Simulation summary

HSE06 gives the (110) surface of C4H6DyFO6 (C2/m) (ending in O over DyHO, from the bulk band edges) (remark: 4f levels left out) an electron affinity χ of 1.90 eV. r2SCAN predicts that the (331) surface of ThO2 (Fm-3m) (ending in O over Th, from the bulk band edges) has an electron affinity χ of 0.60 eV. r2SCAN predicts that the (100) surface of Ru2Ge3 (Pbcn) (ending in Ge over Ge and Ru, from the bulk band edges) has an electron affinity χ of 4.19 eV. HSE06 predicts that TiSi2O6(100) (No. 15) (top layer 2 O, then Si, from the bulk band edges) has an electron affinity χ of 4.06 eV. r2SCAN predicts that Sr2IrO5(100) (No. 62) (top layer half a layer of O, then Sr, O and SrIrO2, from the bulk band edges) has an electron affinity χ of 4.01 eV. HSE06 gives the (11-1) facet of beta-potassium tetrafluoroargentate(II) (top layer KF, then F, F, KF and 2 Ag, from the bulk band edges) an electron affinity χ of 3.81 eV. r2SCAN+U gives double perovskite Ca2CoWO6(10-1) (top layer O, then O, from the bulk band edges) an electron affinity χ of 3.51 eV. r2SCAN predicts that gallium iodate(10-10) (No. 173) (top layer O, then O, I and O, from the bulk band edges) has an electron affinity χ of 4.61 eV.